First-principles data

| compound | system | method | remark | soft TO mode frequency for E ∥ a [cm^-1] | soft-mode wavenumber along b [cm^-1] | polar soft-mode frequency ωSM along c [cm^-1] | fraction of the a-axis ionic permittivity due to the soft mode | soft-mode fraction of the ionic dielectric constant along b | soft-mode fraction of the ionic dielectric constant along c |
|---|---|---|---|---|---|---|---|---|---|
| rutile TiO2 with 2 Ce for Ti in 8 formula units | one quasi-random cell, stress-free, space group P1, the ideal rutile cell's axes a ≤ b | DFT (LDA) | the same calculation in r2SCAN+rVV10 missed its lab check; the rutile cell is partly reconstructed; the cell is polar, so this may be a frozen ferroelectric's response; undoped rutile TiO2 comes out much too soft | 140 | 140 | 277 | 0.17 | 0.17 | 0.18 |
| perovskite-type LaAlO3 | (001)-oriented film under -1% biaxial strain, space group I4/mcm, pseudocubic setting with a ≤ b | DFT-PBEsol | the same calculation in r2SCAN+rVV10 missed its lab check; r2SCAN+rVV10 missed a lab check of how strain shifts anatase's soft mode | 178 | 178 | 186 | 0.78 | 0.78 | 0.77 |
| RP Sr3Ti2O7 | (001) film, -1% epitaxial strain, I4/mmm phase, ideal RP cell axes, a ≤ b | r²SCAN+rVV10 | this method missed its lab check; r2SCAN+rVV10 missed a lab check of how strain shifts anatase's soft mode | 153 | 153 | 197 | 0.34 | 0.34 | 0.35 |
| Y/Ta co-substituted rutile TiO2 (1 Y and 1 Ta per 16 f.u., each replacing one Ti) | space group Cm, lowest-energy configuration sampled, fully relaxed at zero pressure, a ≤ b in the parent rutile frame | r²SCAN+rVV10 | this method missed its lab check; the rutile cell can't hold a distortion that may lower it; functionals disagree on how polar it is; the cell is polar, so this may be a frozen ferroelectric's response; undoped rutile TiO2 comes out much too soft | 27 | 27 | 82 | 0.43 | 0.43 | 0.33 |
| anatase TiO2 with 1 In for Ti and 1 Cl for O in 8 formula units | lowest arrangement found, stress-free, space group P1, the ideal anatase cell's axes a ≤ b | DFT (LDA) | the same calculation in r2SCAN+rVV10 missed its lab check; functionals give different forms of the anatase cell; functionals disagree on how polar it is; the cell is polar, so this may be a frozen ferroelectric's response; one mode may be slightly unstable | 65 | 54 | 221 | 0.12 | 0.19 | 0.21 |
| 8-formula-unit anatase TiO2 cell containing 1 substitutional Y_Ti and 1 interstitial Li_i | most stable configuration found, fully relaxed cell, Cm symmetry, parent anatase axes a ≤ b | DFT (LDA) | the same calculation in r2SCAN+rVV10 missed its lab check; functionals give different space groups; the cell is polar, so this may be a frozen ferroelectric's response | 199 | 37 | 279 | 0.12 | 0.52 | 0.14 |
| Ba-substituted perovskite SrZrO3 (4 Ba on Sr sites per 8 formula units) | zero-stress SQS, single configuration, sp. gr. Pmm2, pseudocubic c ≥ b ≥ a | r²SCAN+rVV10 | this method missed its lab check | 41 | 71 | 74 | 0.15 | 0.13 | 0.10 |
| rutile TiO2 with 1 Si for Ti in 16 formula units | stress-free, space group Fmmm, the ideal rutile cell's axes a ≤ b | DFT (LDA) | the same calculation in r2SCAN+rVV10 missed its lab check; functionals disagree on whether it's polar; undoped rutile TiO2 comes out much too soft | 104 | 104 | 64 | 0.19 | 0.19 | 0.48 |
| rutile TiO2 | (101) film at +2% biaxial strain, space group P1, the ideal rutile cell's axes | DFT-PBEsol | the same calculation in r2SCAN+rVV10 missed its lab check; r2SCAN+rVV10 missed a lab check of how strain shifts anatase's soft mode; undoped rutile TiO2 comes out much too soft | 86 | 81 | 86 | 0.45 | 0.11 | 0.77 |
| rock-salt MgO with 4 Be for Mg in 16 formula units | one quasi-random cell, (111) film clamped to the lattice of TiN, space group P1, pseudocubic axes a ≤ b ≤ c | DFT (LDA) | the same calculation in r2SCAN+rVV10 missed its lab check; for one orientation of the dopants; r2SCAN+rVV10 missed a lab check of how strain shifts anatase's soft mode | 379 | 379 | 387 | 0.13 | 0.07 | 0.06 |
| rutile TiO2 with 2 Al for Ti and 2 Ta for Ti in 8 formula units | lowest arrangement found, stress-free, space group Imma, the ideal rutile cell's axes a ≤ b | r²SCAN+rVV10 | this method missed its lab check; undoped rutile TiO2 comes out much too soft | 118 | 118 | 127 | 0.46 | 0.46 | 0.54 |
| rutile TiO2 with 4 Al_Ti and 2 V_O per 12-f.u. cell | one quasi-random cell, stress-free, space group Pm, the ideal rutile cell's axes a ≤ b | r²SCAN+rVV10 | this method missed its lab check; undoped rutile TiO2 comes out much too soft | 64 | 64 | 192 | 0.18 | 0.18 | 0.13 |
| rutile TiO2 with 1 Ti replaced by Al and 1 interstitial hydrogen in a supercell of 8 formula units | lowest-energy config. found, film: (001), biaxial strain: +2%, SG P1, axes: ideal rutile with a ≤ b | DFT (LDA) | the same calculation in r2SCAN+rVV10 missed its lab check; r2SCAN+rVV10 missed a lab check of how strain shifts anatase's soft mode; undoped rutile TiO2 comes out much too soft | 119 | 102 | 102 | 0.12 | 0.19 | 0.13 |
| perovskite-type LaLuO3 | (001)-oriented film under -3% biaxial strain, space group P21/m, pseudocubic setting with a ≤ b | DFT-PBEsol | the same calculation in r2SCAN+rVV10 missed its lab check; r2SCAN+rVV10 missed a lab check of how strain shifts anatase's soft mode | 136 | 64 | 68 | 0.17 | 0.42 | 0.27 |
| RP Ca3Hf2O7 | Cmc21 symmetry, no applied stress, a ≤ b in the frame of the ideal RP cell | DFT-PBEsol | the same calculation in r2SCAN+rVV10 missed its lab check | 169 | 169 | 129 | 0.12 | 0.12 | 0.10 |
| perovskite-type CaZrO3 | (001)-oriented film under +2% biaxial strain, space group P21/m, pseudocubic setting with a ≤ b | r²SCAN+rVV10 | this method missed its lab check; r2SCAN+rVV10 missed a lab check of how strain shifts anatase's soft mode | 113 | 70 | 242 | 0.36 | 0.75 | 0.12 |
| rutile TiO2 supercell (16 formula units) containing 1 oxygen vacancy and 1 Ca substituting for Ti | lowest arrangement found, stress-free, space group Fmm2, the ideal rutile cell's axes a ≤ b | DFT-PBEsol | the same calculation in r2SCAN+rVV10 missed its lab check; the rutile cell can't hold a distortion that may lower it; the cell is polar, so this may be a frozen ferroelectric's response; undoped rutile TiO2 comes out much too soft | 79 | 79 | 53 | 0.34 | 0.34 | 0.62 |
| anatase-phase TiO2/GeO2 superlattice with (001) interfaces | repeated bilayers of 3 and 1 cation planes, free of stress, P-4m2 symmetry, axes follow the ideal anatase cell, labeled so that a ≤ b | DFT (LDA) | the same calculation in r2SCAN+rVV10 missed its lab check | 264 | 264 | 392 | 0.40 | 0.40 | 0.10 |
| Te-substituted rutile TiO2 (4 Te_Ti per 8-f.u. cell) | single SQS, zero stress, space group P1, ideal rutile axes with a ≤ b | DFT-PBEsol | the same calculation in r2SCAN+rVV10 missed its lab check; functionals give different forms of the rutile cell; the cell is polar, so this may be a frozen ferroelectric's response; undoped rutile TiO2 comes out much too soft | 202 | 197 | 202 | 0.07 | 0.14 | 0.13 |
| perovskite-type SrTiO3 | (001) film at +2% biaxial strain, space group Ima2, pseudocubic axes a ≤ b | DFT (LDA) | the same calculation in r2SCAN+rVV10 missed its lab check; the cell is polar, so this may be a frozen ferroelectric's response; r2SCAN+rVV10 missed a lab check of how strain shifts anatase's soft mode; omits the quantum motion that keeps real SrTiO3 non-polar | 47 | 47 | 73 | 0.32 | 0.32 | 0.14 |
| Ruddlesden-Popper Sr3Ti2O7 with 1 La_Sr + 1 Al_Ti in a supercell of 2 formula units | lowest arrangement found, stress-free, space group Pm, the ideal Ruddlesden-Popper cell's axes a ≤ b | DFT-PBEsol | the same calculation in r2SCAN+rVV10 missed its lab check; functionals disagree on whether it's polar; the cell is polar, so this may be a frozen ferroelectric's response | 44 | 44 | 200 | 0.14 | 0.14 | 0.11 |
| perovskite-type SrHfO3 | (001)-oriented film under -2% biaxial strain, space group P21/m, pseudocubic setting with a ≤ b | DFT (LDA) | the same calculation in r2SCAN+rVV10 missed its lab check; r2SCAN+rVV10 missed a lab check of how strain shifts anatase's soft mode | 141 | 141 | 172 | 0.17 | 0.16 | 0.34 |
| perovskite CaTiO3 with 3 Sn for Ti in 8 formula units | one quasi-random cell, stress-free, space group P1, pseudocubic axes a ≤ b ≤ c | DFT (LDA) | the same calculation in r2SCAN+rVV10 missed its lab check; the cell is polar, so this may be a frozen ferroelectric's response | 75 | 93 | 112 | 0.46 | 0.44 | 0.32 |
| perovskite NaNbO3 | stress-free, space group Cc, pseudocubic axes a ≤ b ≤ c | r²SCAN+rVV10 | this method missed its lab check; functionals give different space groups; the cell is polar, so this may be a frozen ferroelectric's response | 98 | 105 | 105 | 0.33 | 0.21 | 0.21 |